DFT results

HSE06 predicts that Mn2FeRuNi2Ga2 (P-4m2) (remark: doubtful) has an E_mix (ref. MnRuNiGa and MnFeNiGa, both F4̄3m) of -73.13 meV atom⁻¹.